{"formula": "trigonal PdMg2K3F9", "sg": "P-3m1, no. 164", "xc": "r2SCAN meta-GGA", "in-plane electron effective mass m*ab [m0]": 8.3}
{"formula": "monoclinic CrPSe2S2", "sg": "C2/m, no. 12", "xc": "r2SCAN+rVV10", "bulk modulus B0 [GPa]": 30}